{"compound": "Ni3Pt2", "space_group": "P-1", "system": "(-121) surface", "method": "r2SCAN", "surface energy [J/m²]": 1.79}
{"compound": "chalcopyrite Ga₀.₅Al₀.₅As", "method": "HSE06+D3", "net magnetic moment [μB per atom]": 0.00}
{"compound": "Nb₄Cu₃Hg₂", "space_group": "I4/mmm", "method": "r2SCAN", "net magnetic moment [μB per atom]": 0.00}
{"compound": "Mg₁₁BeSnSi₁₁As₂₄", "space_group": "P1", "method": "r²SCANh", "theoretical band gap [eV]": 1.77}
{"compound": "NaAgAl₂F₈", "space_group": "P2₁/c", "method": "HSE06", "net magnetic moment [μB per atom]": 0.00}
{"compound": "Li14Pt5B10C10", "space_group": "R-3m", "method": "r²SCAN+D4", "bulk modulus [GPa]": 152}
{"compound": "BaZnOS(011) surface", "space_group": "Cmcm", "method": "r2SCAN", "surface energy [J/m²]": 0.62}
{"compound": "Mo₃O₈", "space_group": "P2₁", "method": "r²SCAN+U", "net magnetic moment [μB per atom]": 0.00}
{"compound": "LaNi₂SbP", "space_group": "P4/nmm", "method": "r2SCAN", "density [g/cm³]": 7.57, "energy above competing phases [meV/atom]": 53, "cohesive energy [eV/atom]": 4.74, "states at Fermi level [per eV per atom]": 0.39}
{"compound": "AgNpO₄", "space_group": "P2₁/c", "method": "HSE06", "theoretical band gap [eV]": 2.50}
{"compound": "Bi₂MgCdZnI₁₂", "space_group": "P312", "method": "r2SCAN", "shear modulus [GPa]": 5, "Young's modulus [GPa]": 13}
{"compound": "Ca₃YS₄", "space_group": "Pmmm", "system": "neutral S vacancy (VS), S-rich", "method": "r2SCAN", "formation energy [eV]": 5.30}
{"compound": "NaSr₁₅Ir₈Ta₈O₄₈", "space_group": "P1", "method": "r2SCAN", "volume [Å³ per atom]": 12.6}
{"compound": "Sr₅Ti₂O₉", "space_group": "I4/mmm", "method": "r²SCAN+U", "bulk modulus [GPa]": 131}
{"compound": "PtSbTe", "space_group": "P2₁3", "method": "r²SCAN+rVV10", "theoretical band gap [eV]": 0.00}
{"compound": "LaAg3Se3", "space_group": "R-3", "method": "r²SCAN+rVV10", "bulk modulus [GPa]": 48}